{"formula": "HgCdTe2", "sg": "R3m", "case": "temperature: 300, doping: 20", "xc": "a constant relaxation time in r²SCAN with spin-orbit coupling", "Seebeck coefficient at 300 K and a hole concentration of 10²⁰ cm⁻³ in the constant relaxation time approximation [μV K⁻¹]": 98}
{"formula": "La5Ge3N", "sg": "P6_3/mcm, no. 193", "case": "temperature: 300, bands: hse06, doping: 20", "xc": "Boltzmann transport at a constant relaxation time (r²SCAN's bands fitted to HSE06's, with spin-orbit coupling)", "Seebeck coefficient at 300 K and a hole concentration of 10²⁰ cm⁻³ in the constant relaxation time approximation [μV K⁻¹]": 66, "transport effective mass of holes for p = 10²⁰ cm⁻³ at 300 K [m_e]": 0.37, "p-type Fermi surface complexity factor Nv*K* at 10²⁰ cm⁻³ and 300 K": 2.7}
{"formula": "cubic antiperovskite Sr3SiO", "sg": "Pm-3m", "case": "temperature: 300, bands: hse06, doping: 20", "xc": "Boltzmann transport at a constant relaxation time (r²SCAN's bands fitted to HSE06's, with spin-orbit coupling)", "Seebeck coefficient at 300 K and a hole concentration of 10²⁰ cm⁻³ in the constant relaxation time approximation [μV K⁻¹]": 57, "transport effective mass of holes for p = 10²⁰ cm⁻³ at 300 K [m_e]": 0.16, "p-type Fermi surface complexity factor Nv*K* at 10²⁰ cm⁻³ and 300 K": 4.0, "peak thermoelectric power factor (PF) for holes at 300 K with a constant relaxation time of 10 fs [μW/(cm K²)]": 6.3, "(S²σ)_max for hole doping along the highest-PF axis (CRTA, τ = 10 fs, T = 300 K) [μW/(cm K²)]": 6.3, "thermoelectric power factor (PF) anisotropy ratio, best/worst axis, with hole doping optimised for the best axis (T = 300 K)": 1.0}